Simulation summary

AlMe2Cl adsorbed on bare tetragonal SrTiO3(001), SrO-ended, molecular adsorption, coverage 0.83 nm⁻²
functional: r²SCAN+rVV10
remark: the real surface's reconstruction is left out
shortest bond from adsorbate Cl to surface Sr: 3.25 Å
shortest bond from adsorbate C to surface Sr: 2.96 Å
shortest bond from adsorbate Al to surface O: 1.74 Å
largest change in Al-Cl bond length on adsorption: 0.131 Å
largest change in Al-C bond length on adsorption: 0.058 Å